First-principles data

Ba2CoGe2O7 in P-421m, (101) surface, ending in O (out of GeO) over Ba, 2 O, Ge (out of GeO) and CoO / r2SCAN+U / half the trace of the surface stress tensor (tensile positive) 0.1 N/m
AlAs, Ge migration by the interstitial mechanism, zinc-blende, charge 0 / CCSD(T) embedded in RPA+ / 3D migration barrier 0.65 eV
YRh2Ge2(101) surface in I4/mmm, top layer Y, then Rh / DFT-r2SCAN / WF 2.82 eV
rutile titanium dioxide, copper substituting for titanium / r2SCAN with HSE06 band edges (remark: further charges may be stable) / ε(-1/-2) − Ev 1.37 eV / Ec − ε(-1/-2) 2.01 eV / ε(-2/-3) − Ev 2.39 eV / Ec − ε(-2/-3) 0.99 eV
paracelsian-type SrGa2Si2O8, silicon-on-gallium antisite, on the 4e position, fractional coordinates 0.07, 0.69, 0.05 / r2SCAN with HSE06 band edges (remark: further charges may be stable) / zero-phonon energy for hole capture at a centre of charge 0 5.53 eV / reorganization energy for hole capture by the q = 0 defect 2.08 eV / avg. phonon energy (h⁺ capture at q = 0) 62 meV / lower bound to the Huang-Rhys S factor for hole capture at a centre in charge state 0 33.8 / classical barrier height Eb for nonradiative h⁺ capture at q = 0 1.43 eV / PL peak position for radiative hole capture by the 0 charge state 3.45 eV
ZnWO3F2 in Cmcm, F vacancy, in the growth that favours it most / r2SCAN with HSE06 band edges (remark: further charges may be stable) / formation energy with the Fermi level at midgap -0.43 eV
M'-gadolinium tantalate(001) surface, top layer O, then O and GdTa / DFT-r2SCAN / surface energy γ 1.21 J/m²
C22H18CuEr2N2O18 in P-1 / r2SCAN+rVV10 (remark: 4f levels left out) / exfoliation energy normalised by in-plane area 18.1 meV/Å² / E_exfol/atom 25 meV per atom / single-layer ionisation potential 5.48 eV / electron affinity EEA of the free-standing monolayer 3.50 eV